First-principles data

r²SCAN run on olivine-type Mn2SiS4 (space group Pnma, orthorhombic), T/K = 300 finished: κ_L,a = 1.7 W/m-K, LTC along the b-axis = 2.4 W/m-K, lattice thermal conductivity along [001] = 3.4 W/m-K
r2SCAN+U run on MnAlCrO4 spinel (space group Imma, orthorhombic), T/K = 300 finished: κ_L,a = 26 W/m-K, LTC along the b-axis = 29 W/m-K, lattice thermal conductivity along [001] = 25 W/m-K
r²SCAN run on orthorhombic bismuth tungstate (Bi2WO6) (space group Pca2_1, orthorhombic), T/K = 300 finished: κ_L,a = 2.3 W/m-K, LTC along the b-axis = 1.1 W/m-K, lattice thermal conductivity along [001] = 2.5 W/m-K
r²SCAN run on tetragonal tristrontium aluminate (Sr3Al2O6) (space group I4/mmm, tetragonal), T/K = 600 finished: κ_L,a = 5.3 W/m-K, LTC along the b-axis = 5.3 W/m-K, lattice thermal conductivity along [001] = 3.3 W/m-K
r²SCAN run on 2H delafossite copper aluminum oxide, T/K = 600 finished: κ_ph = 26 W/m-K, isotopically pure κ_ph = 26 W/m-K, lattice thermal conductivity at a crystallite size of 100 nm = 17 W/m-K, lattice thermal diffusivity = 6.9 mm²/s, volumetric specific heat at constant volume = 3.79 MJ/(m³ K), anharmonic phonon line width in % of frequency (heat-capacity-weighted average) = 4.2
r2SCAN+U run on LiCrP2O7 (space group P21), at 600 K finished: κ_ph = 2.9 W/m-K, isotopically pure κ_ph = 2.9 W/m-K, lattice thermal conductivity at a crystallite size of 100 nm = 2.3 W/m-K, lattice thermal diffusivity = 0.93 mm²/s, volumetric specific heat at constant volume = 3.09 MJ/(m³ K), anharmonic phonon line width in % of frequency (heat-capacity-weighted average) = 4.0
r²SCAN run on monoclinic ThWO4(TeO3) (space group P2_1/c, monoclinic), T/K = 600 finished: κ_L,a = 1.8 W/m-K, LTC along the b-axis = 1.1 W/m-K, lattice thermal conductivity along [001] = 1.0 W/m-K
r2SCAN+rVV10 run on monoclinic SbTeSe (space group C2/m, monoclinic), T/K = 300 finished: κ_ph = 1.2 W/m-K, isotopically pure κ_ph = 1.2 W/m-K, lattice thermal conductivity at a crystallite size of 100 nm = 0.93 W/m-K, lattice thermal diffusivity = 0.90 mm²/s, volumetric specific heat at constant volume = 1.32 MJ/(m³ K), anharmonic phonon line width in % of frequency (heat-capacity-weighted average) = 7.4
r²SCAN run on monoclinic Ca2AlGeP (space group P2_1/m, monoclinic), T/K = 300 finished: κ_L,a = 1.7 W/m-K, LTC along the b-axis = 3.0 W/m-K, lattice thermal conductivity along [001] = 1.7 W/m-K
r²SCAN run on orthorhombic AgInSnS4 (space group Imma, orthorhombic), T/K = 600 finished: κ_L,a = 1.2 W/m-K, LTC along the b-axis = 1.0 W/m-K, lattice thermal conductivity along [001] = 1.2 W/m-K
r2SCAN+rVV10 run on monoclinic thorium tritelluride (ThTe3) (space group P2_1/m, monoclinic), T/K = 600 finished: κ_L,a = 0.99 W/m-K, LTC along the b-axis = 1.3 W/m-K, lattice thermal conductivity along [001] = 0.28 W/m-K
r²SCAN run on CrB-type niobium monoboride (space group Cmcm, orthorhombic), T/K = 600 (remark: metallic, and in good metals electrons carry most of the heat; by r2SCAN, their part is 76 W/(m K) at 300 K; the lattice part leaves out scattering by electrons, so may be too high) finished: κ_ph = 91 W/m-K, isotopically pure κ_ph = 92 W/m-K, lattice thermal conductivity at a crystallite size of 100 nm = 35 W/m-K, lattice thermal diffusivity = 27 mm²/s, volumetric specific heat at constant volume = 3.33 MJ/(m³ K), anharmonic phonon line width in % of frequency (heat-capacity-weighted average) = 0.53